First-principles data

rhombohedral Ba$_6$Lu$_2$W$_3$O$_{18}$ in R$\bar{3}$m by r2SCAN -> elastic constant (C11) 235 GPa, elastic constant (C12) 79.9 GPa, elastic constant (C13) 71.6 GPa, elastic constant (C33) 196 GPa, elastic constant (C44) 50.9 GPa, elastic constant (C14) -5.4 GPa
LiFeBr4 in I-4 by HSE06 -> sizes of the largest moments within atomic spheres (Fe) 3.94 μB, sizes of the largest moments within atomic spheres (Br) 0.13 μB
Ga3ZrI7 in Cm by r²SCAN+rVV10 -> electrons per atom (filled shells, Ga 4s) 1.9, band centre from the valence band top (filled shells, Ga 4s) -4.10 eV, electrons per atom (filled shells, Ga 4p) 1.1, electrons per atom (filled shells, Zr 4d) 2.7, electrons per atom (filled shells, I 5p) 5.2, band centre from the valence band top (filled shells, I 5p) -2.63 eV
monoclinic Ba$_2$AgBi$_2$ in C2/m by HSE06 -> calculated band gap 0.0 eV
rhombohedral FeScIn$_2$O$_6$ in R3 by r²SCAN+U -> mean spins with what they induce (Fe) 5 μB
tetragonal Y$_2$Ni$_3$PdAs$_4$ in P$\bar{4}$m2 by r2SCAN -> interband ε2 (0.5 eV) 53, interband ε2 (0.75 eV) 49, interband ε2 (1 eV) 36, interband ε2 (1.25 eV) 24, interband ε2 (1.5 eV) 18, interband ε2 (2 eV) 16
hexagonal TiP in P6$_3$/mmc by r2SCAN -> resistivity times mean free path along worst axis 14.5 ×10⁻¹⁶ Ω m²
tetragonal NiRh$_2$InC in P4/mmm by r2SCAN -> electrons per atom (filled shells, Ni 3d) 8.8, band centre from the Fermi level (filled shells, Ni 3d) -2.02 eV, electrons per atom (filled shells, Rh 4d) 8.1, band centre from the Fermi level (filled shells, Rh 4d) -3.21 eV, electrons per atom (filled shells, In 5s) 1.1, band centre from the Fermi level (filled shells, In 5s) -7.23 eV